Calculated properties

crystal & space group & case & method & magnesium-25 quadrupole coupling constant eQV_zz/h [MHz] & electric field gradient asymmetry parameter & integrated spin magnetization in the atom's Voronoi volume [electrons] & PAW-sphere s spin population of the atom [electrons] \\
\hline
MgO & Fm-3m & Hg on Mg's site, charge -1, spin 1/2, about Oh symmetry, nucleus: Mg with 6 O at 2.10 to 2.13 Å, 2.97 Å from the atom with the most spin, mean of 12 alike & HSE06 & 2.72 & 0.41 & 0.004 & 0.001 \\